Computed values

Within hybrid DFT (HSE06), an Ir dopant on a Pt site (Ir_{Pt}) in Ra₂ScPtO₆ (Fm3̄m) (1 out of 4) (remark: doubtful) is found to have a spin polarization around the Fermi energy of -76.95 % and a net spin magnetic moment per cell of 5 Bohr magnetons.
Within hybrid DFT (HSE06), Sr₂FeNiO₆ (Fm3̄m) (remark: doubtful) is found to have a spin polarization around the Fermi energy of 68.42 %.